amorphous Ta2O5 network, reaction Ta-O + HF → Ta-F + H-O of one molecule with one Ta-O bond, in the transition state of attack at Ta bonded to 5 O, leaving O bonded to 3 Ta at 100° and 141° to the reacting bond, a single 2.01 Å bond selected for low TS energy | r2SCAN+rVV10 (remark: a learned potential made the glass; the attacked bond doesn't fully break) | QTAIM charge of the attacked Ta center 2.96 e | net atomic charge of the leaving O from Bader analysis -1.31 e | Bader effective charge of the F atom originating from the molecule -0.74 e | QTAIM charge of the transferred H atom 0.69 e
amorphous Ta3N5 network, reaction Ta-N + H2O → Ta-OH + H-N of one molecule with one Ta-N bond, reactant geometry, molecule beside one Ta–N bond (2.06 Å) picked for low saddle-point energy, attacked Ta bound to 6 N, leaving N shared by 3 Ta, angles of 103° and 119° with this bond | r2SCAN+rVV10 (remark: a learned potential made the glass; other bonds change too) | QTAIM charge of the attacked Ta center 2.60 e | net atomic charge of the leaving N from Bader analysis -1.58 e | Bader effective charge of the O atom originating from the molecule -1.32 e | QTAIM charge of the transferred H atom 0.64 e